DFT results

crystal  symmetry  case  observed  theory  remark  result
ordered IrGe0.4Si0.6  P4/mmm, No. 123  -  -  GGA-PBEsol  doubtful  density of states within about 0.2 eV of the Fermi energy 0.455 states/eV per atom
Sn3S2Se4  -  sheet, +1.6% biaxial strain in its plane  -  HSE06 hybrid DFT  doubtful  electron affinity χ 5.01 eV
3R-molybdenum(IV) selenide  R3m, No. 160  (0001) biaxial strain, ε = +1%  unstrained MoSe2 (2H, P63/mmc): electronic permittivity 17.1 (in the basal plane, infrared reflectivity), refractive index 4.93 (at 590 nm, Kramers-Kronig reflectivity)  PBE+D3(BJ)  -  lowest optical-branch frequency at the BZ center (negative for an imaginary mode) 167.3 cm⁻¹; mean electronic dielectric constant ε_∞ 14.88; n_avg (long-wavelength limit, mean over directions) 3.858
L12 Pd3Sn  -  ε_[111] = -0.5%, uniaxial  -  rev-vdW-DF2  without LO-TO splitting  maximum zone-center phonon frequency (no LO-TO splitting) 201 cm⁻¹
TiPdGe  P4/nmm, No. 129  -  -  PET-OMAD-S (machine-learned potential)  -  elastic constant C11 148.7 GPa; elastic constant C12 141.4 GPa; elastic constant C13 96.43 GPa; elastic constant C33 281.3 GPa; elastic constant C44 -33.70 GPa
ordered Si0.5Ge0.5  Ama2, No. 40  ε_[100] = -1.6%, uniaxial  -  Tersoff (force field)  -  lowest optical-branch frequency at the BZ center (negative for an imaginary mode) 126.2 cm⁻¹
lacunar spinel Mo4AlS8  F-43m, No. 216  (001) biaxial strain, ε = +1.5%  -  r2SCAN meta-GGA  doubtful: the average over energy may be far from the value at the Fermi level itself, and can even change the other way  density of states within about 0.4 eV of the Fermi energy 0.331 states/eV per atom; spin polarisation near the Fermi level -46.30 %
ordered Hf0.5Zr0.5Si0.5Ge0.5Te4  -  2D sheet  -  GGA-PBE  -  reciprocal of the direction-averaged inverse hole effective mass 0.205 m0
Zr5CAs4  R-3m, No. 166  pressurized to 6 GPa  -  GGA-PBEsol  -  density of states within about 0.2 eV of the Fermi energy 0.415 states/eV per atom
Ba3ZrTi2O9  P-3m1, No. 164  -  -  GGA-PBE  -  reciprocal of the direction-averaged inverse hole effective mass 1.161 m0
HfMo2SnO8  P-4m2, No. 115  -  -  GGA-PBE  -  net magnetic moment μ 0.33 μB/atom
ordered In0.8Ga0.2P  Imm2, No. 44  -  -  GGA-PBEsol  -  lattice parameter a 4.090 Å; unit cell dimension b 20.48 Å; unit cell dimension c 5.789 Å; ρ_calc 4.683 g/cc; mean NN distance 2.469 Å